With vdW-DF-C09, we obtain for a neutral Ga-on-Ge antisite in CaRh3GaGe in P-6m2 (36-atom cell) a density of states within about 0.4 eV of the Fermi level of 0.498 states/eV per atom.
Calculations on the Baᵢ⁰ defect in Ba₃MgTaNbO₉ in P3m1 (30-atom cell, from the pure elements) with HSE (remark: doubtful: it includes the strain energy of another functional's geometry) yield a formation energy of 8.25 eV.
Calculations on the Va_Se⁰ defect (next to 2 Bi, 2 Se and 3 Sr) in SrAuBiSe₃ in P2₁/m (24-atom cell) with r²SCAN yield a mean outward shift of the defect site's first shell of neighbours of -0.089 Å and a largest shift of a host atom of 0.310 Å.
With GGA-PBEsol, we obtain for the Va_Sc⁰ defect (next to 4 In and 8 Sc) in Sc₆ZnIn in P4/mmm (32-atom cell, from the pure elements) a formation energy of 1.56 eV.
Calculations on the (0 0 1) Rb₂Te₅ surface in C2/m (10.2 Å film) with r2SCAN+rVV10 yield an ionization potential of 3.42 eV.
With GGA-PBEsol, we obtain for the Co_Pt defect (next to 3 Al and 6 Hf) in HfPtAl in P6̄2m (1 in 9) a substitution energy of 1.30 eV.
With r²SCAN, we obtain for the Bi_Cd defect (next to 4 Se) in ordered Mg₀.₂Cd₀.₈S₀.₆Se₀.₄ in Cm (1 in 12) a substitution energy of 2.32 eV.
Calculations on the (1 1 0) Ba₂P surface in Fd3̄m (11.6 Å film) with DFT-LDA (remark: doubtful: it includes the strain energy of another functional's geometry) yield a surface energy of 0.49 J/m².
Calculations on Mg₂CuAs₂O₈ in P1̄ with PBEsol+DMFT yield a largest lasting moment of a d shell in the paramagnet of 0.861 μB and a largest instantaneous moment of a d shell of 0.940 μB.
Calculations on a slab model of the (100) surface of EuZnSbF (about 8 Å thick, with Bi for the outermost Sb) with GGA-PBEsol yield a work function of 2.97 eV.
With DFT-LDA, we obtain for the Va_F⁰ defect (site 5 of 6) in a sheet of CaSb₂F₁₂ (30-atom cell) (remark: doubtful) an electron affinity of 7.47 eV.
With PBEsol+SOC, we obtain for Fe₂Co₂Al in R3̄m a density of states within about 0.2 eV of the Fermi level of 0.558 states/eV per atom, a largest spin moment on one atom of 2.394 μB and a largest orbital moment on one atom, in size of 0.052 μB.
Calculations on a neutral Zr vacancy in ZrPd2Sb in P63/mmc (32-atom cell) with r²SCAN yield a mean outward shift of the defect site's first shell of neighbours of 0.088 Å and a largest shift of a host atom of 0.116 Å.
With r²SCAN, we obtain for the Oᵢ⁰ defect in cubic strontium ferrate(IV) (35-atom cell) a density of states within about 0.4 eV of the Fermi level of 0.178 states/eV per atom, a spin polarisation near the Fermi level of -2.90 %, a net spin moment of the cell of 27.14 μB and a largest spin moment on one atom of 3.343 μB.
Calculations on the (1 0 0) HfNi₂B₂ surface in I4/mmm (8.5 Å film) with GGA-PBEsol yield a density of states within about 0.2 eV of the Fermi level of 0.806 states/eV per atom.
With r²SCAN, we obtain for V4TiNbGa4 in P4/m a density of 7.003 g/cm³, a mean distance to the nearest neighbour of 2.504 Å, a lattice constant a of 6.751 Å, a lattice constant c of 3.244 Å, a mean distance from Nb to its 14 nearest neighbours of 2.912 Å and a mean distance from Ti to its 14 nearest neighbours of 2.936 Å.
With HSE, we obtain for the (0 1 0) Li₅ReN₄ surface in Pmmn (13.4 Å film) a calculated smallest direct gap of 3.418 eV.
Experimentally, ZrV2O7 (Pa-3) has an optical gap of 2.05 eV (ceramic, 298 K, UV-vis absorption). Calculations on ZrV2O7 in Pa-3 with PBE0 yield a calculated widest gap near the Fermi level of 4.898 eV and a calculated gap between filled and empty levels of 4.898 eV.
Calculations on the Ni_Ir defect (site 3 of 4) in V₂IrCoGe₂ in Pm (1 in 8) with r²SCAN yield a lattice constant a of 6.897 Å, a lattice constant b of 3.968 Å, a lattice constant c of 13.20 Å, a mean distance from the doped site to its 8 nearest neighbours of 2.422 Å and a change in volume per atom of -0.951 %.
With r²SCAN, we obtain for a neutral Ar interstitial in BaZnGa2Al in I-4m2 (25-atom cell) a largest shift of a host atom of 0.910 Å.
With r²SCAN, we obtain for the (1 0 1) Ta₅W₄Zn surface in P4/mmm (12.7 Å film) a surface energy of 3.41 J/m².
With HSE, we obtain for Ta₂TiNb₃Mo₁₀ in Amm2 a calculated band gap of 0.00 eV.
Calculations on MgYbGa4 in P-6m2 with GGA-PBEsol yield a lowest optical phonon at the zone centre (negative if imaginary) of 105.5 cm⁻¹.
Calculations on the Nb_Cd defect in Ag₂CdSiS₄ in Pmn2₁ (1 in 4) with HSE (remark: doubtful: it includes the strain energy of another functional's geometry) yield a substitution energy of 1.72 eV.